compound, symmetry, system, method, remark, result
Cd2 Hg1 S3, "Cmc21, #36", "(010) facet, 10.8 Å slab", HSE06, -, calculated minimum vertical band gap 2.073 eV
Mg3 O8 Zn5, "Pm, #6", -, SevenNet-0 (machine-learned potential), -, ΔE_mix vs. R3m ZnO and R3m MgO -7.542 meV atom⁻¹
Rh2Ni3, -, "(001) film, about 13 Å thick ({110} on the underlying cubic axes), with Cu for the outermost Ni", HSE06, -, calculated Eg 0.0 eV
Ag7In6, R-3m, "(10-11) surface, 4.8 Å film", PBEsol, -, surface energy γ 0.8 J m⁻²
Al5 As5 Ga1 P1, "R3, #146", "neutral arsenic vacancy (VAs) (site 1 of 3), 24-atom cell, μi = μi(pure element)", MACE-MPA-0+D3(BJ) (machine-learned potential), -, ΔEf 3.6 eV
Hg3SeTe2, Imm2, "(010) surface, 6.8 Å film", LDA, -, VBM depth below vacuum 5.2 eV
CdSnSb2, I-42d, "(110) surface, 4.6 Å film", SCAN+rVV10, doubtful: it includes the strain energy of another functional's geometry, surface energy γ 0.5 J m⁻²
Cr1 N3 Ti1 Zr1, "I4mm, #107", -, r²SCAN, -, DOS near EF (about ±0.4 eV) 0.346 states/eV per atom; spin polarization near the Fermi level -2.50 %; largest local spin magnetic moment μ_spin 2.805 Bohr magnetons
Ca1 Fe1 Sn3, "I4mm, #107", -, PBEsol, -, lattice parameter along the a axis 4.718 Å; lattice parameter c 10.56 Å; density 6.385 g cm⁻³; average distance from each atom to its closest neighbor 2.640 Å; separation of the closest pair of atoms 2.411 Å
Cr1 Hf1 Ir1 Ti1, "I4/mmm, #139", -, MACE-MPA-0 (machine-learned potential), -, VRH shear modulus G 59.63 GPa; Hill Young's modulus EH 159.1 GPa; highest zone-center phonon frequency of the computed cell 252.1 cm-1; ΔE_mix vs. P4/mmm Hf2CrIr and P4/mmm Ti2CrIr 46.87 meV atom⁻¹; Poisson's ratio (Voigt–Reuss–Hill average) 0.334; longitudinal wave speed cL in a polycrystal 4.390 km/s
Al4 As4 In1 Sb1, "R3m, #160", -, r²SCAN+SOC, doubtful: it includes the strain energy of another functional's geometry, formation energy per atom -0.5 eV atom⁻¹
MgCuP, F-43m, "(110) surface, 4.1 Å film", PBEsol, -, VBM depth below vacuum 3.3 eV